Simulation summary

According to PBEsol, BaCa4Te5 [C2/m] (-4.5% biaxial strain in the (001) plane) (remark: without LO-TO splitting) has a highest Γ-point phonon frequency of 218 cm⁻¹.
At the HSE06 level, PtNi3 [R-3m] shows a magnetic moment of 0.76 μB per atom. Experiment gives Ni0.75Pt0.25 (alloy) a saturation moment per atom of 0.44 μB.
At the r2SCAN+D3(BJ) level, wolframite-type ScTaO4 (+1% strain applied along the [100] axis) shows a ΔE vs. the undeformed cell of 0.607 meV/atom and a uniaxial tensile stress (negative in compression) of 1.706 GPa.
At the PET-OMAD-S (machine-learned potential) level, SrCaLi2Sn2 [P-3m1] shows a Voigt–Reuss–Hill shear modulus of 19.94 GPa, an E_Hill of 49.12 GPa, a Voigt-Reuss-Hill Poisson ratio ν_VRH of 0.231, an isotropic aggregate V_P of 3.764 km/s, a v_t (polycrystal) of 2.225 km/s and a Debye temperature from elastic constants of 247.6 K.